DFT results

According to r2SCAN with semicore states, an O atom (bonded to 1 In, 1 Ga and 2 Zn at 1.87 to 2.29 Å) in low-density amorphous structure of InGaZnO4 at 5.53 grams per cubic centimetre (undefected host, quenched structure no. 6) (remark: such values missed their lab check; a learned potential made the glass) has a ¹⁷O QCC (C_Q) of 1.46 MHz.